Simulation summary

* CmAuAl4Ge2 [R-3m]: r2SCAN meta-GGA shortest Au–Al bond length 2.56 Å, shortest Al–Ge bond length 2.58 Å, Cm–Ge nearest-neighbor distance 3.01 Å